Computed values

perfect crystal of bcc Mo, (111) planes pulled apart along their normal at 0 K, in-plane lattice constrained, no shear, smallest repeat cell with slip ruled out, positive for tension by RPBE → normal stress at 0% strain -0.2 GPa, normal stress at 3% strain 10.0 GPa, normal stress at 6% strain 17.8 GPa, normal stress at 9% strain 23.5 GPa, normal stress at 12% strain 28.1 GPa, normal stress at 15% strain 31.8 GPa